DFT results

r2SCAN+rVV10//rev-vdW-DF2 predicts that the reaction Ru(C2H5)Cp(CO)2* → Ru(cyclo[CCHCHCHCH])(C2H5)(CO)2* + H* on Ru(0001) precovered with 5.0 O per nm² (slab area 1.59 × 10⁻¹⁴ cm² per cell) (remark: the same calculation in rev-vdW-DF2 missed its lab check on clean surfaces' barriers) has an energy barrier for the surface reaction from the adsorbed initial state of 0.41 eV, an ETS relative to the gas-phase reactant of -2.19 eV and a ΔEa,app (covered − clean), with gas-phase reference states of 0.98 eV. RPBE//rev-vdW-DF2 predicts that the reaction BF3* → BF2* + F* on Mo(321) has an energy barrier for the surface reaction from the adsorbed initial state of 0.42 eV and an ETS relative to the gas-phase reactant of 0.26 eV.